DFT results

Calculations on the displacement of 3 H₂O from aqueous [Zn(C₆H₄O₂)(H₂O)₄] by C₆H₄O₂²⁻ to form [Zn(C₆H₄O₂)₂(H₂O)]²⁻ (ligand, in any protonation state: catecholate) with PBE0-D3(BJ)/SMD//B3LYP-D4 with 12 explicit outer waters (remark: the same calculation in ωB97M-V/SMD missed its lab check; the method's mean absolute error on like measurements is 2.2 log units) yield a binding constant expressed as log10 K at 25 °C of 11.3. With r2SCAN-D4/SMD//B3LYP-D4 with 12 explicit outer waters, we obtain for aqueous complex formation ([Sr(H₂O)₉]^2+ + C₆H₄O₂^2- = [Sr(C₆H₄O₂)(H₂O)₆] + 3 H₂O) (ligand, in any protonation state: catecholate) (remark: the same calculation in ωB97M-V/SMD missed its lab check; the method's mean absolute error on like measurements is 1.9 log units) a binding constant expressed as log10 K at 25 °C of 7.7. With ωB97M-V/C-PCM//B3LYP-D4 with no outer waters, we obtain for the aqueous equilibrium [GaF5]²⁻ + F⁻ ⇌ [GaF6]³⁻ (remark: the same calculation in ωB97M-V/SMD missed its lab check) a binding constant expressed as log10 K at 25 °C of 2.1. Calculations on the solution equilibrium F^- + [ZrF(H₂O)₇]^3+ <=> [ZrF₂(H₂O)₆]^2+ + H₂O with water as the solvent with LC-ωPBE-D3(BJ)/SMD//B3LYP-D4 with no outer waters (remark: the same calculation in ωB97M-V/SMD missed its lab check; the method's mean absolute error on like measurements is 8.8 log units) yield a binding constant expressed as log10 K at 25 °C of 26.3.